Calculated properties

Cu₂Zn₀.₀₈₃Mg₀.₉₁₇SiSe₄ (Pmn2₁, no. 31), statistically disordered mixed crystal
functional: DFT-HSE06
computed band gap including spin-orbit coupling: 2.04 eV
computed bandgap bowing coefficient b: 0.18 eV

Al4SiC4 (P63mc), Al migration by the vacancy mechanism, charge: 3, path: the easiest
functional: HSE06 on a learned potential's paths
migration barrier Em: 1.32 eV

Al₁.₇₅Co₀.₂₅O₃ (R3̄c, no. 167), statistically disordered mixed crystal
functional: DFT-r2SCAN
volume per atom: 8.5 A^3/atom

La₄N₂Se₃ (C2/c, no. 15), N vacancy
functional: r2SCAN+rVV10 with HSE06 band edges
remark: further charges may be stable
triple donor level (3+/2+) above Ev: 1.07 eV
triple donor level (3+/2+) below Ec: 1.32 eV
double donor level (2+/+) above Ev: 2.09 eV
double donor level (2+/+) below Ec: 0.30 eV

hafnium(IV) oxide (Pca2₁, no. 29), Au interstitial
functional: DFT-HSE06
remark: further charges may be stable
transition level (+/-) above Ev: 3.46 eV
transition level (+/-) below Ec: 2.63 eV

Ru₃Co (P6̄m2, no. 187), S in dilute solid solution
functional: DFT-r2SCAN
remark: it replaces Co
enthalpy of solution at saturation: 1.50 eV
ΔV: 3.4 Å³ per solute atom

tetragonal silver gallium disulfide, Ag self-interstitial, in the growth that favours it most
functional: r2SCAN with HSE06 band edges
E_form at the VBM (q = +1): 0.20 eV
E_form at the VBM (q = 0): 2.41 eV

calcium monoaluminate (P2₁/c, no. 14), substitutional Ho on the Ca site, site 4e at 0.47 0.24 0.15
functional: r2SCAN with HSE06 band edges
remark: further charges may be stable
full width at half maximum of the emission band at room temperature for hole capture at charge 0: 0.86 eV

C10H12FeN6O2PdS4 (P-1), (011) surface, ending in C over H, from the bulk band edges
functional: r2SCAN+rVV10
ionization potential: 4.62 eV

Cr₂CaBaO₈(101̄0) slab (P3̄m1, no. 164), top layer O (out of CrO₂), then CrO (out of CrO₂) and 2 O
functional: DFT-r2SCAN
occupied surface-state level above the bulk VBM: 0.76 eV
directionally averaged tensile surface stress: -0.4 N/m

LaSiAs3 (Pna21), (100) surface, ending in 2 As over Si, from the bulk band edges
functional: DFT-HSE06
ionization potential: 4.64 eV

InMg₂N(101̄0) slab (P6₃/mmc, no. 194), top layer In (out of Mg₂In), then 2 Mg (out of Mg₂In) and 2 N
functional: DFT-r2SCAN
surface energy per unit area: 0.81 J/m²

Cu₃Ag₃P₂S₈(011̄) slab (P1, no. 1), top layer AgS, then AgS and Cu, from the bulk band edges
functional: DFT-r2SCAN
electron affinity χ: 3.62 eV

DyPSe₃S (P1̄, no. 2), substitutional N on the S site, in the growth that favours it most
functional: r2SCAN+rVV10 with HSE06 band edges
energy of defect formation with the Fermi level at the gap centre: 1.56 eV

Li₂Mg₂S₃O₁₂ (Pbcn, no. 60), Li on the Mg site
functional: r2SCAN with HSE06 band edges
remark: further charges may be stable
FWHM at room temperature of the luminescence from electron capture by a centre of charge 0: 0.95 eV

monoclinic zirconium(IV) oxide (P2₁/c, no. 14), complex of substitutional Ca on the Zr site and substitutional Cl on the O site
functional: PBE0
remark: the host may rearrange around Ca_Zr–Cl_O(+3); Ca_Zr–Cl_O(+3) may not be converged; the host may rearrange around Ca_Zr(0); the host may rearrange around Cl_O(+3)
association energy for (Ca_{Zr}–Cl_{O})³⁺ from Ca_{Zr}⁰ + Cl_{O}³⁺ (positive if bound): 0.87 eV